Computed values

According to rev-vdW-DF2, SiH3Cl adsorbed on Ni/Si-terminated NiSi(111) precovered with 1.9 Me-amd per nm² (1.54 nm² cell, Me-amd: N,N'-dimethylacetamidinate) (remark: this method missed its lab check on clean surfaces; an adsorbed state may be short-lived; the search may have missed a lower arrangement of the layer; the clean surface's cell may differ in width) has a change in E_ads with respect to the pristine surface (positive = less strongly bound) of -0.14 eV.
According to r2SCAN meta-GGA, an O atom (bonded to 3 In; 2.33 Å from the defect) at an O vacancy (charge +2; the missing O was bonded to 3 In and 1 Ga; nearest metals In at 2.4 Å, Ga at 2.5 Å, In at 2.5 Å, In at 2.6 Å and Ga at 3.3 Å) in amorphous In-Ga-O with In:Ga = 2:1 (remark: such values missed their lab check; a learned potential made the glass; includes a lasting rearrangement of the glass) has a ¹⁷O quadrupolar coupling constant C_Q of 6.73 MHz and a quadrupole asymmetry parameter η of 0.22.
According to r2SCAN meta-GGA, an O vacancy near the interface of ZrO2/SiO2 on the (001) surface of Si (0.4 Å into amorphous SiO2 from interface 3 (second SiO2/ZrO2 interface), site bonded to 1 Si and 2 Zr) (remark: one site in one model; one charge is only metastable; not converged with the cell's size; the same calculation in HSE06 missed its lab check) has a thermodynamic charge-state transition energy (+1/0) from the top of the silicon valence band of -1.19 eV.
At the PBEsol on HSE06 geometries level, a manganese atom occupying a silicon lattice site in 3C-SiC (#216) (3C polytype, charge +1, spin 1, about Td symmetry, nucleus: C with 3 Si at 1.91 Å and 1 Mn at 1.92 Å, 1.92 Å from the atom with the most spin, mean of 4 alike) (remark: may be spin-contaminated) shows a ¹³C Fermi contact term a of -14.1 MHz, a ¹³C anisotropic hyperfine parameter b (A∥ = a + 2b) of -1.55 MHz and a spin density integrated over the atom's Voronoi cell of -0.038 electrons.
At the r2SCAN ΔSCF level, a platinum atom occupying a titanium lattice site in rutile (TiO2) (charge 0, atom: O with 2 Ti at 1.95 to 1.96 Å and 1 Pt at 1.98 Å, 2.0 Å from the defect) (remark: such values missed their lab check) shows an O 1s XPS chemical shift relative to the defect-free host of 0.36 eV, an initial-state contribution to the O 1s core-level shift relative to the perfect crystal of 0.43 eV and a screening contribution to the O 1s binding-energy shift with respect to the pristine crystal of -0.07 eV.
According to r2SCAN ΔSCF on r2SCAN+rVV10 geometries, an N atom (in C3H10NSi; bonded to H and Si, and to 2 Hf of the surface) of reacted SiMe3(NHSiMe3) (split into C3H10NSi (on Hf) and C3H9Si (on O)) on clean monoclinic HfO2(001) surface (surface coverage 0.95 nm⁻²) (remark: its lab check passed, but had no case like this; the surface is metastable, as it has a lower form; other products may be lower) has a N 1s binding energy (referenced to the vacuum level of the adsorbate-free surface, calibrated to one measured line) of 402.73 eV.
At the PBEsol ΔSCF on r2SCAN+rVV10 geometries level, a C atom (in C4CrO4; bonded to O and Cr, and to Rh of the surface; C-O 1.21 Å, C-Cr 1.90 Å, C-surface Rh 2.10 Å) of reacted Cr(CO)6 (split into C4CrO4 (on Rh) and 2 × CO (on Rh)) on bare Rh(111) (coverage 1.01 per nm²) (remark: not checked against measurements; other products may be lower) shows a C 1s BE shift (adsorbate-free surface WF added, ref. C bound to O and Cr in Cr(CO)6 gas) of -2.92 eV.
According to r2SCAN meta-GGA, a Zn atom (with a share of the trapped electrons; neighbours O at 1.94, 2.05 and 2.23 Å; nearest metal In at 2.68 Å; 1.95 Å from the defect) at an O vacancy with one H 4.8 Å away (charge -1; as H on metal; the missing O was bonded to 1 In and 2 Zn; the metals nearest to the vacant site are In at 1.4 Å, Zn at 2.0 Å, Zn at 2.5 Å, Zn at 3.1 Å and Zn at 3.3 Å) in amorphous indium gallium zinc oxide with an atomic ratio of In:Ga:Zn = 1:1:2 (remark: not checked against measurements; a learned potential made the glass; metals trap two of the electrons, and in HSE06 such forms are almost never as stable as charge +1; without the cell's charged background, about 0.2 eV higher per unit of positive charge; with the core hole its sign may differ) has a Zn 1s BE shift (initial state only) vs. mean Zn BE of the defect-free film of 0.68 eV and an initial-state ΔBE(Zn 1s) vs. the same atom without the defect of 0.56 eV.
According to r2SCAN ΔSCF, the O atom (of those within 4 Å) whose 1s level changes most at an O vacancy (charge +2) in amorphous indium gallium zinc oxide with an atomic ratio of In:Ga:Zn = 2:1:2 (remark: not checked against measurements; a learned potential made the glass; without the cell's charged background, about 0.2 eV higher per unit of positive charge; some sites include a lasting rearrangement of the glass) has a ΔE_B(O 1s) relative to the O average in the defect-free film (mean of 31 sites) of 0.36 eV, an O 1s chemical shift with respect to the average O 1s binding energy in the defect-free film, lowest of 31 sites of -0.72 eV, a maximum ΔE_B(O 1s) over 31 sites, referenced to the mean for O in the defect-free film of 1.08 eV, a ΔE_B(O 1s) averaged over the 3 sites with a first coordination shell of 2 In and 1 Ga, measured from the mean O value in the film without defects of 0.41 eV, a mean O 1s binding energy of the 5 sites bound to 2 In, 1 Ga and 1 Zn minus that of all O atoms in the defect-free film of 0.54 eV and a ΔE_B(O 1s) averaged over the 3 sites with a first coordination shell of 2 In and 2 Zn, measured from the mean O value in the film without defects of -0.06 eV.
According to r2SCAN on r2SCAN+rVV10 geometries, a Cl atom (in ClMoO2; bonded to Mo) of the adsorbed product of the step MoO2Cl2 → MoO2Cl* + Cl* on W(110)-(2×1)-O (θ = 1/2, 3-fold hollow sites) (surface coverage 0.88 nm⁻²) (remark: the product may have lower forms) has a ground-state q_Bader(Cl) of -0.50 e, a Bader charge on Cl in the core-hole state, including the charge of the hole of 0.04 e and a change in adsorbate Bader electron population from the ground state to the core-hole state (overestimates electron transfer) of 0.78.
According to r2SCAN + dilute-defect thermodynamics with r2SCAN vibrations, the nickel self-interstitial in Ni2Si (#62) (nickel split-interstitial pair centered on an nickel lattice site, approx. ⟨001⟩-oriented) (remark: not checked against measurements) has a log10 of the equilibrium defect concentration per lattice site at 400 °C in the stoichiometric crystal of -22.4, a log₁₀ of the thermal-equilibrium defect concentration per lattice site at 400 °C for an 0.2 at.% Ni excess of -21.0 and a log₁₀ of the thermal-equilibrium defect concentration per lattice site at 400 °C for an 0.2 at.% Si excess of -26.8.
According to r2SCAN meta-GGA, N_O near the a-Al2O3/a-InGaZnO4 interface (5.2 Å deep in the a-Al2O3 layer measured from interface 2, bonded to 3 Al) (remark: one site in one model; a nearby site is lower; a lower state of another sort isn't counted; includes a wider rearrangement of the stack; not converged with the cell's size; an unsure charge correction; the same calculation in HSE06 missed its lab check) has an effective correlation energy U (negative for negative-U behavior), charge state +4 of 1.64 eV and an effective correlation energy U (negative for negative-U behavior), charge state +3 of -1.19 eV.
At the HSE06 hybrid DFT level, interstitial Pd in HfSiO4 (I41/amd) (in the lowest form on its migration path) (remark: not checked against measurements) shows a ΔV_rel (q = +2, E_F = E_V) of 11.6 Å^3 and a relaxation volume in charge state +2 with the Fermi level at the conduction band minimum of 19.5 Å^3.
At the r2SCAN on r2SCAN+rVV10 geometries level, the reaction Se-Se + H2O → Se-OH + H-Se of one molecule with one Se-Se bond in glassy As2Se3 (site-averaged over 3 representative bonds) (remark: barely checked against measurements; a learned potential made the glass; probably about 0.2 eV too low, to judge by coupled cluster on molecules; many such bonds gave no path) shows a ΔE‡ (relative to the separated gas molecule and glass) of 1.87 eV and an E_act with respect to the molecule's most favorable state next to the bond of 2.09 eV.
At the PBEsol + Landauer transport level, Co at the (221)[1-10] Σ9 STGB of fcc Ir (occupying Ir lattice sites, 4.51 solutes per nm²) (remark: the same calculation in r2SCAN missed its lab check on pure metals' clean boundaries; the functionals differ widely on the added resistance; what a magnetic solute adds depends strongly on the functional; may not be converged) shows a segregation-induced change in GB specific resistance of 0.131 fΩ m², an ASR (area-specific resistance) of 0.741 fΩ m², a mean electron reflectivity of 59.4 % and a conductance per area from the Landauer formula of 0.8019 ×10¹⁵ S/m².
According to ωB97M-V/C-PCM//B3LYP-D4, HF2⁻ attack on a Si(OH)2F-OSi(OH)3 cluster representing SiO2 with Si–O bond rupture in aqueous medium (extra explicit waters: 2, etchant: 1 M, mechanism: associative) (remark: this method missed its lab check) has a Gibbs energy of activation at 25 °C taken as the largest increase from the reactants or any preceding minimum of 40.5 kJ mol⁻¹ and a log10 of the reaction rate per bond in 1/s from the Eyring equation at 25 °C with 1 M etchant of 5.7.